With SCAN, we obtain for monoclinic hafnium germanate in P2₁/c, monoclinic a hole mass (harmonic mean over directions) of 1.836 m_e.